Computed values

At the PW6B95-D3(BJ)//ωB97X-D3(BJ) level, a reaction intermediate of ZrHCl3 + BH3 → ZrH2Cl2 + BH2Cl (ligand exchange, gas phase) (S = 0, new bonds formed and old bonds not yet broken) (remark: not checked against measurements) shows an enthalpy relative to the separated reactants at 298 K of -96.7 kJ mol⁻¹.
At the B3LYP-D4/C-PCM level, the second intermediate in the aqueous cleavage of the Si-Sb bond of Si(OH)3-SbH2 (a cluster model of antimony-doped silicon) by HF (3 further explicit waters, etchant at 1 mol/L, associative path; at this point: with the bond broken and a new group on the center) shows a Si–Sb_LG distance (LG: leaving group) of 4.816 Å, a Si–F bond distance (new bond) of 1.608 Å and a ∠(new bond, bond to LG) of 130 deg.
According to DD-RSH-CAM, an O interstitial in cubic MgZn7Se8 (F-43m) (chemically ordered alloy) (remark: a further charge may be stable; a lower state may be missing; this method missed its lab check) has a highest thermodynamically stable charge state of 0.00 e and a lowest thermodynamically stable charge state of -2 e.
At the RPBE//rev-vdW-DF2 level, Al(CH3)3 adsorbed on Al-terminated RuAl(100) precovered with 14.9 F per nm² (1.07 nm² cell) (remark: the same calculation in rev-vdW-DF2 missed its lab check on clean surfaces; the surface itself rearranges; it binds differently on the clean surface) shows an adsorption energy relative to that on the clean surface (positive = destabilized) of 0.53 eV.
According to r²SCAN+rVV10, a free-standing (111) film of 6 cation layers cut from polar orthorhombic (Pca21) Hf0.5Zr0.5O2 (polar axis c, Hf and Zr in alternate planes, with 1 × (OH⁻ added on the positive face and H⁺ added on the negative face), doped with 1 La for Hf and 1 interstitial H per 45 Å² cell, dopants in the middle layers) (remark: not checked against measurements; sensitive to the arrangement of H; the k-mesh can miss a band edge) has an ionization potential of the positively poled surface of 6.57 eV, an ionization potential of the negatively polarized surface of 6.15 eV, an EA of the positively polarized surface of 2.36 eV, an E_vac − E_CBM at the negative polar face of 1.94 eV and a calculated E_g (counting any surface states) of 4.21 eV.
At the HSE06 level, a defect pair of substitutional Sc on the Hf site and substitutional La on the Hf site in HfZrO4 (Pc) (polar orthorhombic phase, Hf and Zr in alternate (001) planes, charge -1, spin 1/2, about C1 symmetry, nucleus: Sc with 7 O at 2.06 to 2.31 Å, part of the defect, 2.1 Å from the atom with the most spin) (remark: not checked against measurements; this charge is never the stable one) shows a nuclear quadrupole coupling constant of ⁴⁵Sc of 21.7 MHz and an electric field gradient asymmetry parameter of 0.76.
At the optB88-vdW//rev-vdW-DF2 level, Nb(CH3)3Cl2 adsorbed on Si-terminated NbSi2(10-12) precovered with 3.3 N(CH3)2 per nm² (1.53 nm² cell) (remark: the search may have missed a lower arrangement of the layer; a rough estimate, and no saddle; the path's top lies elsewhere) shows an adlayer penetration energy, referenced to the gas-phase molecule of 0.78 eV.
According to r2SCAN, a defect pair of substitutional Si on the Hf site and substitutional Ba on the Hf site in monoclinic HfO2 (in the q = -2 charge state) (remark: such values missed their lab check, which had only other elements) has an initial-state ΔBE(Hf 4f) vs. defect-free crystal (single atom at r = 2.9 Å from defect center) of -0.23 eV.
At the r²SCAN ΔSCF on r²SCAN+rVV10 geometries level, a surface Zn atom (bonded to 3 O, and to Zn of the adsorbate; 1.4 Å below the adsorbate-free surface's top heavy atom) beside intact adsorbed ZnEt2 on hydroxyl-terminated wurtzite ZnO(0001) with bridging OH at a surface density of 5.6 nm⁻² (adsorption density 0.92 nm⁻²) (remark: its lab check passed, but had no case like this; the slab has an unscreened polarization field; at best metastable, as a reacted form is lower; a bond of the surface opens) shows a Zn 2p3/2 final-state shift vs. the substrate line of -0.12 eV.
At the RPBE level, grain boundary diffusion of Be along the Σ5 (210)[001] symmetric tilt grain boundary in fcc Rh (remark: the same calculation in r2SCAN missed its lab check) shows a total activation energy for diffusion along [001] of 1.59 eV, a total activation energy for diffusion along [1-20] of 2.16 eV, an activation energy difference relative to bulk diffusion, along the easiest direction of -1.19 eV and a ΔQ + E_seg for the direction of lowest activation energy, with ΔQ = Q_gb − Q_bulk of -2.32 eV.
According to HSE06 on r²SCAN geometries, an H atom (neighbours Zn at 1.74 Å (which has 4 O), In at 1.82 Å (5 O); nearest O at 2.49 and 2.52 Å) at interstitial H (charge -1; as H on metal; nearest metals Zn at 1.7 Å, In at 1.8 Å, Zn at 2.7 Å, Zn at 2.8 Å and Zn at 3.0 Å) in amorphous In-Ga-Zn oxide (In:Ga:Zn = 2:1:3) (remark: such values missed their lab check, which had only other elements; a learned potential made the glass; usually not the lowest form at this charge; includes a lasting rearrangement of the glass) has a ²H C_Q of 0.079 MHz and a quadrupolar asymmetry parameter η_Q of 0.02.
According to r2SCAN, Na migration by the interstitial mechanism in NiSi2 (Fm-3m) has a sodium Bader net charge in the minimum-energy state of 0.74 e, a magnetic moment of Na in the lowest-energy state of 0 μB, a defect-induced volume change upon relaxation, lowest-energy state of 17.3 Å³, a shortest Na–Si interatomic distance in the most stable configuration of 2.48 Å and a shortest Na–Ni interatomic distance in the most stable configuration of 2.72 Å.